DFT results

Within r2SCAN+rVV10, Y3SbTe2 (P-3m1) is found to have an enthalpy of formation of -1.53 eV per atom.

CaSc2HfO6 (R3) was studied in DFT-r2SCAN, where its enthalpy of formation equals -3.71 eV per atom.

Within DFT-r2SCAN, BaSr₄Ga₂ (Cmmm) is found to have an enthalpy of formation of -0.20 eV per atom.

Within r2SCAN+rVV10, Eu2IBr3 (P63mc) is found to have an enthalpy of formation of -2.16 eV per atom.

YIn2PuSe4 (P2/m) was studied in r2SCAN+rVV10, where its enthalpy of formation equals -1.39 eV per atom.

Sc3CSb (Pm-3m) was studied in DFT-r2SCAN, where its enthalpy of formation equals -0.90 eV per atom.

Tl₂SrNb₂O₇ (C2/m) was studied in r2SCAN+rVV10, where its enthalpy of formation equals -2.58 eV per atom.

Within DFT-r2SCAN, Sc2FePd (P4/mmm) is found to have an enthalpy of formation of -0.44 eV per atom.